polar Pca2₁ phase of ZrO2 with 12.5 cat.% Y and 6.25 cat.% Mo, no applied stress, random alloy modelled by one Zr26Y4Mo2O64 SQS, single-domain, axis convention: 1 the longest axis, 3 parallel to P on the fluorite-referenced branch
functional: HSE06
remark: not checked against measurements
substrate-clamped piezoelectric response d33,f along c: -6.53 pm/V

wurtzite AlN with B on 8.33% of the cation sites, (0001) film at +1% biaxial strain, one quasi-random Al44B4N48 cell, single domain
functional: r2SCAN
remark: the same calculation in r2SCAN+rVV10 missed its lab check
effective piezoelectric coefficient d33,f of a clamped film along the film normal: 4.28 pm/V

wurtzite Al0.75Sc0.25N in which Mg replaces 18.8% of the cations and 6.25% of the N sites are left vacant for charge compensation, zero pressure, one Al27Sc12Mg9N45 SQS, single-domain state
functional: HSE06
remark: the same calculation in r2SCAN+rVV10 missed its lab check
substrate-clamped piezoelectric response d33,f along c: 34.31 pm/V

polar orthorhombic (Pca21) HfO2 with Sn on 6.25% of the cation sites, (111) film, +2% biaxial strain, Hf30Sn2O64 SQS cell, single domain, axis 1 = long axis, axis 3 ∥ P (fluorite reference)
functional: r2SCAN+rVV10
remark: not checked against measurements
effective piezoelectric coefficient d33,f of a clamped film along the film normal: -1.82 pm/V

polar orthorhombic (Pca21) HfO2 with Ce on 6.25% of the cation sites, (001) film, -1% biaxial strain, Hf30Ce2O64 SQS cell, single domain, axis 1 = long axis, axis 3 ∥ P (fluorite reference)
functional: r2SCAN+rVV10
remark: not checked against measurements
effective piezoelectric coefficient d33,f of a clamped film along the film normal: -2.93 pm/V

polar orthorhombic ZrO2 whose cation sites are 6.25% La and 6.25% Gd, with 3.12% of the O sites vacant to compensate, no applied stress, random alloy modelled by one Zr28La2Gd2O62 SQS, single-domain, axis convention: 1 the longest axis, 3 parallel to P on the fluorite-referenced branch
functional: r2SCAN+rVV10
remark: not checked against measurements; the polar phase is strongly distorted; functionals disagree widely
substrate-clamped piezoelectric response d33,f along c: 2.39 pm/V

wurtzite AlN with Mg on 25% of the cation sites and Ta on 12.5% of the cation sites, (0001) film at +3% biaxial strain, one quasi-random Al30Mg12Ta6N48 cell, single domain
functional: r2SCAN+rVV10
remark: this method missed its lab check; functionals disagree widely
effective piezoelectric coefficient d33,f of a clamped film along the film normal: 25.54 pm/V

wurtzite-structure Al0.75Sc0.25N with 12.5% cation-site occupancy by titanium and 4.17% charge-compensating metal-site vacancies, zero pressure, one Al28Sc12Ti6N48 SQS, single-domain state
functional: HSE06
remark: the same calculation in r2SCAN+rVV10 missed its lab check; functionals disagree widely
substrate-clamped piezoelectric response d33,f along c: 25.91 pm/V

Be-doped wurtzite ZnO with Be on 8.33% of cation sites, (0001) film, -1% epitaxial strain, one Zn44Be4O48 SQS supercell, single-domain state
functional: r2SCAN
remark: the same calculation in r2SCAN+rVV10 missed its lab check
effective piezoelectric coefficient d33,f of a clamped film along the film normal: 4.34 pm/V

polar orthorhombic (Pca21) HfO2 with La on 12.5% of the cation sites and compensating vacancies on 3.12% of the O sites, (001) film at 0% biaxial strain, one quasi-random Hf28La4O62 cell, single domain, axis 1 the long one and 3 along the polarization as counted from fluorite
functional: LDA
remark: not checked against measurements
effective piezoelectric coefficient d33,f of a clamped film along the film normal: -1.88 pm/V

Y-doped wurtzite AlN with Y on 16.7% of cation sites, (0001) film, -1% epitaxial strain, one Al40Y8N48 SQS supercell, single-domain state
functional: r2SCAN
remark: the same calculation in r2SCAN+rVV10 missed its lab check
effective piezoelectric coefficient d33,f of a clamped film along the film normal: 4.98 pm/V

La-doped wurtzite AlN with La on 8.33% of cation sites, (0001) film, -1% epitaxial strain, one Al44La4N48 SQS supercell, single-domain state
functional: LDA
remark: the same calculation in r2SCAN+rVV10 missed its lab check
effective piezoelectric coefficient d33,f of a clamped film along the film normal: 4.29 pm/V

vacancy-compensated Sc-doped Pca2₁ HfO2, Sc on 6.25% of cation sites and vacancies on 1.56% of O sites, (001) film, +1% biaxial strain, Hf30Sc2O63 SQS cell, single domain, axis 1 = long axis, axis 3 ∥ P (fluorite reference)
functional: r2SCAN+rVV10
remark: not checked against measurements
effective piezoelectric coefficient d33,f of a clamped film along the film normal: -3.98 pm/V

polar orthorhombic (Pca21) ZrO2 with Ce on 6.25% of the cation sites, (111) film, -2% biaxial strain, Zr30Ce2O64 SQS cell, single domain, axis 1 = long axis, axis 3 ∥ P (fluorite reference)
functional: r2SCAN+rVV10
remark: not checked against measurements
effective piezoelectric coefficient d33,f of a clamped film along the film normal: -4.53 pm/V

vacancy-compensated Ca-doped Pca2₁ HfO2, Ca on 3.12% of cation sites and vacancies on 1.56% of O sites, (001) film, +1% biaxial strain, Hf31CaO63 SQS cell, single domain, axis 1 = long axis, axis 3 ∥ P (fluorite reference)
functional: r2SCAN
remark: not checked against measurements
effective piezoelectric coefficient d33,f of a clamped film along the film normal: -4.01 pm/V

polar orthorhombic (Pca21) Hf0.5Zr0.5O2 with Ca on 3.12% of the cation sites and compensating vacancies on 1.56% of the O sites, (001) film at -2% biaxial strain, one quasi-random Zr16Hf15CaO63 cell, single domain, axis 1 the long one and 3 along the polarization as counted from fluorite
functional: PBEsol
remark: not checked against measurements; functionals disagree widely
effective piezoelectric coefficient d33,f of a clamped film along the film normal: -1.77 pm/V

vacancy-compensated La-doped Pca2₁ ZrO2, La on 6.25% of cation sites and vacancies on 1.56% of O sites, (111) film, 0% biaxial strain, Zr30La2O63 SQS cell, single domain, axis 1 = long axis, axis 3 ∥ P (fluorite reference)
functional: r2SCAN
remark: not checked against measurements
effective piezoelectric coefficient d33,f of a clamped film along the film normal: -3.88 pm/V

polar orthorhombic (Pca21) ZrO2 with Ge on 6.25% of the cation sites, (001) film at -1% biaxial strain, one quasi-random Zr30Ge2O64 cell, single domain, axis 1 the long one and 3 along the polarization as counted from fluorite
functional: LDA
remark: not checked against measurements
effective piezoelectric coefficient d33,f of a clamped film along the film normal: -4.34 pm/V

wurtzite GaN co-doped with Mg (8.33% of cation sites) and Hf (8.33% of cation sites), (0001) film, -2% epitaxial strain, one Ga40Mg4Hf4N48 SQS supercell, single-domain state
functional: r2SCAN+rVV10
remark: this method missed its lab check
effective piezoelectric coefficient d33,f of a clamped film along the film normal: 2.42 pm/V

B-doped wurtzite AlN with B on 4.17% of cation sites, (0001) film, +1% epitaxial strain, one Al46B2N48 SQS supercell, single-domain state
functional: r2SCAN
remark: the same calculation in r2SCAN+rVV10 missed its lab check
effective piezoelectric coefficient d33,f of a clamped film along the film normal: 4.48 pm/V

Ca-doped wurtzite ZnO with Ca on 25% of cation sites, (0001) film, 0% epitaxial strain, one Zn36Ca12O48 SQS supercell, single-domain state
functional: r2SCAN
remark: the same calculation in r2SCAN+rVV10 missed its lab check
effective piezoelectric coefficient d33,f of a clamped film along the film normal: 12.88 pm/V

Zn-doped wurtzite BeO with Zn on 41.7% of cation sites, zero pressure, one Be28Zn20O48 SQS, single-domain state
functional: r2SCAN+rVV10
remark: not checked against measurements
substrate-clamped piezoelectric response d33,f along c: 2.56 pm/V

noncentrosymmetric orthorhombic Pca2₁ polymorph of ZrO2, film orientation (001), biaxial strain +2%, domain state: single, tensor axes: 1 = long axis, 3 = P direction from the fluorite reference
functional: r2SCAN+rVV10
remark: not checked against measurements
effective piezoelectric coefficient d33,f of a clamped film along the film normal: -6.64 pm/V

wurtzite AlN with Ca on 16.7% of the cation sites and Hf on 16.7% of the cation sites, (0001) film at +2% biaxial strain, one quasi-random Al32Ca8Hf8N48 cell, single domain
functional: r2SCAN+rVV10
remark: this method missed its lab check
effective piezoelectric coefficient d33,f of a clamped film along the film normal: 11.85 pm/V

polar orthorhombic (Pca21) ZrO2 with Ti on 12.5% of the cation sites, (111) film at 0% biaxial strain, one quasi-random Zr28Ti4O64 cell, single domain, axis 1 the long one and 3 along the polarization as counted from fluorite
functional: r2SCAN+rVV10
remark: not checked against measurements
effective piezoelectric coefficient d33,f of a clamped film along the film normal: -4.82 pm/V

wurtzite-type AlN with Sc substituting 50% of the cations in c-axis-oriented columns, fully relaxed Al24Sc24N48 supercell, single-domain
functional: HSE06
remark: functionals disagree widely
substrate-clamped piezoelectric response d33,f along c: 26.37 pm/V

Gd-doped wurtzite AlN with Gd on 16.7% of cation sites, (0001) film, 0% epitaxial strain, one Al40Gd8N48 SQS supercell, single-domain state
functional: r2SCAN+rVV10
remark: this method missed its lab check
effective piezoelectric coefficient d33,f of a clamped film along the film normal: 5.24 pm/V

wurtzite AlN co-doped with Zn (16.7% of cation sites) and Zr (16.7% of cation sites), (0001) film, +2% epitaxial strain, one Al32Zn8Zr8N48 SQS supercell, single-domain state
functional: r2SCAN+rVV10
remark: this method missed its lab check
effective piezoelectric coefficient d33,f of a clamped film along the film normal: 11.85 pm/V

wurtzite GaN with Sc on 50% of the cation sites, (0001) film at -3% biaxial strain, one quasi-random Ga24Sc24N48 cell, single domain
functional: r2SCAN+rVV10
remark: this method missed its lab check
effective piezoelectric coefficient d33,f of a clamped film along the film normal: 5.90 pm/V

polar orthorhombic (Pca21) HfO2, (011) film at 0% biaxial strain, single domain, axis 1 the long one and 3 along the polarization as counted from fluorite
functional: r2SCAN
remark: not checked against measurements
effective piezoelectric coefficient d33,f of a clamped film along the film normal: -1.37 pm/V

O-deficient orthorhombic Pca2_1 Hf0.5Zr0.5O2 with uncompensated vacancies on 3.12% of the O sites, (001) film, +2% biaxial strain, Hf16Zr16O62 SQS cell, single domain, axis 1 = long axis, axis 3 ∥ P (fluorite reference)
functional: LDA
remark: not checked against measurements
effective piezoelectric coefficient d33,f of a clamped film along the film normal: -8.34 pm/V

polar orthorhombic (Pca21) ZrO2 with Be on 3.12% of the cation sites and compensating vacancies on 1.56% of the O sites, (001) film at 0% biaxial strain, one quasi-random Zr31BeO63 cell, single domain, axis 1 the long one and 3 along the polarization as counted from fluorite
functional: r2SCAN+rVV10
remark: not checked against measurements
effective piezoelectric coefficient d33,f of a clamped film along the film normal: -7.54 pm/V